ScGa3O6 (R3) | LDA (remark: doubtful: it includes the strain energy of another functional's geometry) | mixing enthalpy with respect to R-3c Sc2O3 and R-3c Ga2O3: 24.36 meV atom⁻¹